Computed values

Calculations on a near-interface Si dangling bond backed by three Si, Si2N2O on Si(001) (1.0 Å into the Si from interface 2, total charge 0, reaction: Si• + H2 → Si-H + H) with RPBE (remark: one path at one site in one model; the released atom ends up bonded, not free; an end point may not be fully relaxed; the path dips below its end; the same calculation in HSE06 missed its lab check) yield a reverse barrier of 0.91 eV and a reaction energy (negative = exothermic) of -0.10 eV.
Calculations on a regular C-C bond near the interface of SiO2 on the polar faces of 4H-SiC (model 4) (1.1 Å into the 4H-SiC from interface 1, the Si face, (0001), of 4H-SiC against SiO2, total charge 0, reaction: C-C + H2 → C-H + H-C) with r2SCAN + harmonic transition-state theory (remark: one path at one site in one model; only H's modes are counted; no tunnelling; not checked against measurements) yield a KIE (kH/kD) of the forward reaction at 125 °C of 1.5, a KIE (kH/kD) of the forward reaction at 400 °C of 1.6, a factor by which the reverse reaction is faster with hydrogen than with deuterium at 125 °C of 5.9 and a factor by which the reverse reaction is faster with hydrogen than with deuterium at 400 °C of 2.7.
With transition-state theory on ωB97M-V//r2SCAN+rVV10, we obtain for the reaction Si2H6(g) → SiH3* + SiH3* (dissociative adsorption) at the two atoms of one dimer (bare Si and bare Si) on Si(001) 2×1 surface, H-terminated away from the reaction site, with one Ge atom immediately beneath the site (in-plane supercell area 2.36 nm²) (remark: r2SCAN+rVV10 missed its lab check on barriers) a common logarithm of the barrier-crossing frequency per free site, in s⁻¹, from the gas at 1 Torr and 400 °C of 1.7, a common logarithm of the barrier-crossing frequency per free site, in s⁻¹, from the gas at 1 Torr and 600 °C of 1.8, a common logarithm of the barrier-crossing frequency per free site, in s⁻¹, from the gas at 1 Torr and 800 °C of 1.8, a common logarithm of the barrier-crossing frequency per free site, in s⁻¹, from the gas at 1 Torr and 1000 °C of 1.9, a log10[k(400 °C)/s⁻¹], starting from the adsorbed state of 8.7 and a log10[k(600 °C)/s⁻¹], starting from the adsorbed state of 9.5.
With ωB97M-V/SMD//B3LYP-D4, we obtain for the third transition state in the aqueous cleavage of the Si-N bond of SiF3-N(SiH3)2 (a cluster model of silicon nitride) by water (helped by ethylenediamine) (3 further explicit waters, etchant at 1 mol/L, associative path; at this point: Si-O forms and H transfer) a WBI of the Si–N bond to the leaving group of 0.68, a central Si atomic charge (IAO) of 1.93 e, an IAO charge q(N) of the leaving atom of -1.32 e and a Wiberg bond index of the forming Si–O bond of 0.07.
Calculations on an intermediate of the gas-phase silylation Ru(EtCp)2 + SiH4 → Ru(EtCp)(SiH3) + EtCpH (singlet, whose only reacting bonds are the old Ru-C and the new Ru-Si; EtCpH: 1-ethylcyclopentadiene) with ωB97X-D3(BJ) yield a relative entropy at 298 K and 1 bar (vs. separated reactants) of -138.6 J/(mol K), an additional inter-reactant Ru–H bond distance of 1.58 angstrom, a Mayer bond order of the additional Ru–H bond between the two reactants of 0.74 and a Hirshfeld charge of the first reactant fragment of 0.23 e.
Calculations on EtSH adsorbed on Ru(0001), with a full layer of H in fcc hollows (associative (non-dissociative) adsorption at 0.99 nm⁻²) with vdW-DF2 (remark: not checked against measurements) yield an adsorption energy E_ads (negative = exothermic) of -0.34 eV.
Calculations on CH3C adsorbed on Si-terminated NiSi2(111) with rev-vdW-DF2 yield a closest C(ads)–Si(surf) contact of 1.91 angstrom, a closest C(ads)–Ni(surf) contact of 2.10 angstrom, a d(C–C) in the adsorbate of 1.52 angstrom and a d_C–H of the adsorbed species of 1.10 angstrom.
With harmonic transition-state theory on r2SCAN+rVV10//rev-vdW-DF2, we obtain for the reaction AlH* → Al* + H* on Mo(110) (remark: the same calculation in rev-vdW-DF2 missed its lab check on barriers) a log₁₀ of the forward rate constant kf (s⁻¹) at 200 °C of 11.2, a log₁₀ of the forward rate constant kf (s⁻¹) at 300 °C of 11.5, a log₁₀ of the forward rate constant kf (s⁻¹) at 400 °C of 11.7 and a log10 of the reverse rate coefficient in s⁻¹ per surface site at 300 °C, for unit coverages of the reacting species of 8.4.